Calculated properties

DFT-PBEsol predicts that a (110) slab of tetragonal MnSn4Te5 (I4) (6.9 Å thick) (remark: not the ground state) has a surface energy of 0.31 J m⁻².

DFT-r2SCAN gives the (010) surface of Mg5Rh6Sn (Cmmm) (6.6 Å film) a surface energy of 1.79 J m⁻².